First-principles data

| Formula | Case | Functional | Remark | Result |
|---|---|---|---|---|
| pair of neutral O and V atoms in vacuum | head-on impact, CM-frame energies, lowest electronic state obtained | scalar-relativistic Hartree-Fock | not checked against measurements | closest-approach distance at 1 eV 1.316 angstrom; closest-approach distance at 3 eV 1.252 angstrom; closest-approach distance at 10 eV 1.118 angstrom; closest-approach distance at 30 eV 0.940 angstrom; closest-approach distance at 100 eV 0.732 angstrom; closest-approach distance at 300 eV 0.557 angstrom |
| an isolated pair of neutral Sc and Ni atoms | lowest electronic state found, head-on collision, by centre-of-mass energy | scalar-relativistic ωB97M-V | not checked against measurements | closest-approach distance at 1 eV 1.589 angstrom; closest-approach distance at 3 eV 1.486 angstrom; closest-approach distance at 10 eV 1.320 angstrom; closest-approach distance at 30 eV 1.133 angstrom; closest-approach distance at 100 eV 0.902 angstrom; closest-approach distance at 300 eV 0.697 angstrom |
| pair of neutral F and Te atoms in vacuum | head-on impact, CM-frame energies, lowest electronic state obtained | scalar-relativistic PBE0 | not checked against measurements | closest-approach distance at 1 eV 1.493 angstrom; closest-approach distance at 3 eV 1.440 angstrom; closest-approach distance at 10 eV 1.323 angstrom; closest-approach distance at 30 eV 1.162 angstrom; closest-approach distance at 100 eV 0.943 angstrom; closest-approach distance at 300 eV 0.709 angstrom |
| pair of neutral B and V atoms in vacuum | head-on impact, CM-frame energies, lowest electronic state obtained | scalar-relativistic CCSD(T) | not checked against measurements | closest-approach distance at 3000 eV 0.1853 angstrom |
| pair of neutral Zr and Pd atoms in vacuum | head-on impact, CM-frame energies, lowest electronic state obtained | scalar-relativistic LDA | not checked against measurements | closest-approach distance at 1000 eV 0.679 angstrom; closest-approach distance at 3000 eV 0.4804 angstrom |
| pair of neutral Mn and Cd atoms in vacuum | head-on impact, CM-frame energies, lowest electronic state obtained | scalar-relativistic MP2 | not checked against measurements | closest-approach distance at 1 eV 2.339 angstrom; closest-approach distance at 3 eV 2.046 angstrom; closest-approach distance at 10 eV 1.707 angstrom; closest-approach distance at 30 eV 1.401 angstrom; closest-approach distance at 100 eV 1.085 angstrom; closest-approach distance at 300 eV 0.830 angstrom |
| free pair of neutral osmium atoms | head-on impact, CM-frame energies, lowest electronic state obtained | scalar-relativistic ωB97M-V | not checked against measurements | closest-approach distance at 300 eV 0.995 angstrom; closest-approach distance at 1000 eV 0.768 angstrom; closest-approach distance at 3000 eV 0.583 angstrom |
| pair of neutral Zr and Rh atoms in vacuum | head-on impact, CM-frame energies, lowest electronic state obtained | scalar-relativistic CCSD(T) | not checked against measurements | closest-approach distance at 1000 eV 0.675 angstrom; closest-approach distance at 3000 eV 0.4781 angstrom |